| Formula | Symmetry | Case | Theory | Remark | Surface energy σ [J m-2] | experiment |
|---|---|---|---|---|---|---|
| FeB-type titanium monosilicide(100) surface | - | 6.5 Å film | PBE | doubtful: it includes the strain energy of another functional's geometry | 2.3 | - |
| PdPtFe2(110) surface | Pmmm | 8.7 Å film | PBEsol | - | 2.1 | - |
| hcp titanium(11-20) surface | - | 8.8 Å film | LDA | doubtful: it includes the strain energy of another functional's geometry | 2.2 | Ti (P63/mmc): mean surface energy = 1.7 J/m² |
| AgAl3(111) surface | Pm-3m | 4.7 Å film | WC | doubtful: it includes the strain energy of another functional's geometry | 0.8 | - |